Crystal & Symmetry & Method & Result \\
\hline
LaSc2In2N5 & C2/m & PET-OMAD-S (machine-learned potential) & isotropic shear modulus μ (Hill approximation) 74.09 GPa; E_VRH 190.2 GPa; Poisson's ratio (Voigt–Reuss–Hill average) 0.284; longitudinal sound velocity v_l (polycrystalline) 6.032 km/s; S-wave velocity of the polycrystalline material 3.316 km/s; Debye characteristic temperature from elastic data 467.7 K \\
Nb3Sb & Pm-3n & PET-OMAD-S (machine-learned potential) & isotropic shear modulus μ (Hill approximation) 82.95 GPa; E_VRH 213.3 GPa; elastic stiffness coefficient c11 301.2 GPa; elastic stiffness coefficient c12 98.17 GPa; elastic stiffness coefficient c44 72.45 GPa; Poisson's ratio (Voigt–Reuss–Hill average) 0.286 \\